Simulation summary

At the DD-PBE0 on HSE06 geometries level, the (H(i) + Ge(Al)) complex in α-Al2O3 (charge -1, spin 1/2, about C3 symmetry, nucleus: Al with 6 O at 1.90 to 1.93 Å, 2.99 Å from the atom with the most spin) (remark: the isotropic part lacks core polarization) shows an a_iso(²⁷Al) of -3.88 MHz and a ²⁷Al anisotropic hyperfine constant b (A∥ = a + 2b) of 0.74 MHz. At the PBEsol on HSE06 geometries level, As(Al) in wurtzite AlN (charge +1, spin 1/2, about Cs symmetry, nucleus: Al with 4 N at 1.87 to 1.89 Å, 1.88 Å from the atom with the most spin, mean of 2 alike) (remark: this charge is never the stable one; the isotropic part lacks core polarization) shows an a_iso(²⁷Al) of -3.42 MHz and a ²⁷Al anisotropic hyperfine constant b (A∥ = a + 2b) of 0.79 MHz. At the PBEsol on HSE06 geometries level, the (v(Si) + Al(Si)) complex in c-Si (charge 0, spin 1/2, about C2h symmetry, nucleus: Al with 6 Si at 2.75 to 2.80 Å, part of the defect, 2.75 Å from the atom with the most spin) (remark: sensitive to the k-mesh; the isotropic part lacks core polarization) shows an a_iso(²⁷Al) of -27.0 MHz and a ²⁷Al anisotropic hyperfine constant b (A∥ = a + 2b) of -0.20 MHz.